Computed values

When an added Sn atom (bonded to 5 O at 1.96 to 2.13 Å; 0.5 Å into the amorphous InGaZnO4 from the interface) at Sn on Ga's site with added H (charge +2; 1.1 Å into the amorphous InGaZnO4 from the interface) in a stack of non-crystalline Al<sub>2</sub>O<sub>3</sub> layer over a non-crystalline InGaZnO<sub>4</sub> underlayer is calculated with r2SCAN ΔSCF on HSE06 geometries (remark: atoms' shifts narrowly missed their lab check; one small model of the interface; includes a wider rearrangement of the stack), the Sn 3d5/2 photoelectron binding energy E<sub>b</sub> (from the a-InGaZnO<sub>4</sub> valence-band top, scale anchored to one experimental line) is 485.77 eV.